DFT results

crystal  case  method  remark  result
the gas-phase dissociative electron attachment e⁻ + SiHClBrI → SiHBrI + Cl⁻  -  B2GP-PLYP-D3(BJ)//ωB97X-D3(BJ)  not checked against measurements  thermochemical onset at 0 K 0.96 eV
amorphous InGaZnO4  O atom (bonded to 1 In, 2 Ga and 1 Zn; 3.75 Å from the defect) at interstitial H (charge -1; as a hydroxyl; nearest metals Ga at 2.5 Å, Ga at 2.7 Å, In at 2.8 Å, Ga at 3.2 Å and Zn at 3.2 Å)  LAK on r2SCAN geometries  such values missed their lab check; a learned potential made the glass; it may ionize in a larger cell; metals trap two of the electrons, and in HSE06 such forms are almost never as stable as charge +1; includes a lasting rearrangement of the glass  nuclear quadrupole coupling constant C_Q of ¹⁷O 3.07 MHz
a-In–Ga–Zn–O with cation ratio In:Ga:Zn = 2:1:1  In atom (bonded to 6 O at 2.05 to 2.63 Å), defect-free quenched configuration #4  HSE06 on r2SCAN geometries  such values missed their lab check, which had only other elements; a learned potential made the glass  ¹¹⁵In nuclear quadrupole coupling constant (C_Q) -223 MHz
a-Si3N4 surface bearing 4.3 NH2 groups and 4.3 NH groups per nm²  reaction N-H* + SiMe3(NHSiMe3) → N-SiMe3* + SiMe3(NH2) (SiMe3(NHSiMe3) = hexamethyldisilazane), lateral cell area: 1.16 nm²  rev-vdW-DF2//r2SCAN+rVV10  r2SCAN+rVV10 missed its lab check on barriers; its edge-sharing tetrahedra may be unusually reactive; one patch of a glass that a learned potential made; the slab has a lower form  ΔE‡ (from the adsorbed state) 1.66 eV; E_TS relative to the separated reactants 0.92 eV
Gd-substituted Pbca ZrO2 (antipolar orthorhombic), Gd/(all cations) = 6.25%, compensating O vacancy site fraction = 1.56%  zero pressure, one Zr30Gd2O63 SQS  HSE06 on r2SCAN+rVV10 geometries  not checked against measurements; 4f levels left out  energy of the highest filled state with respect to the polar Pca2_1 phase's, with the anions as the alignment reference -0.11 eV; CBM relative to the polar Pca21 phase's CBM, anion-aligned -0.23 eV
(2×1) phase of Cl-covered Si(001)  reaction SiCl2(g) + Cl* → SiCl3* (insertion in a surface bond) at a surface Ge atom next to Si, 2.36 nm² slab cell  r2SCAN+rVV10  -  d(Si–Ge) at the TS (bond formed) 2.90 angstrom; d(Si–Cl) at the TS (bond formed) 2.43 angstrom; R(Ge-Cl) in the transition-state geometry, bond broken 2.35 angstrom; ν_i(TS), lower bound 106 cm-1
Ru (0001), bare  bis(cyclopentadienyl)ruthenium adsorbed on a full inhibitor layer of aniline (bound by aniline → C6H6N* + ½ H2; 1.9 per nm²), less one molecule per cell,, lateral cell area: 1.57 nm²  transition-state theory on rev-vdW-DF2//r2SCAN+rVV10  not checked against measurements; with estimated vibrations  Arrhenius activation energy for molecular desorption (250 °C) 2.17 eV; log10 of the molecular desorption rate constant in s⁻¹ at 150 °C -8.6; log10 of the molecular desorption rate constant in s⁻¹ at 250 °C -3.6; log10 of the molecular desorption rate constant in s⁻¹ at 350 °C -0.3
atomic N adsorbed on hydroxylated rutile SnO2(110), with 4.7 terminal OH and 4.7 bridging OH per nm²  areal density of adsorbates: 0.78 nm⁻²  RPBE-D3//r2SCAN+rVV10  not checked against measurements; the gap nearly closes, so it's sensitive to the cell and method; a lower structure may have been missed; depends on the slab's thickness; at best metastable, as a reacted form is lower in r2SCAN+rVV10; a bond of the surface opens  adsorption energy (negative if bound) -1.50 eV; binding energy relative to ½ N2 (negative = more stable than ½ N2) 3.55 eV